Calculated properties

r2SCAN run on MgLaNi2Si2 (space group P-3m1) finished: cell parameter a = 4.094 Å, lattice parameter c = 7.008 Å, D_calc = 5.497 g/cm3, mean nearest-neighbor separation = 2.554 Å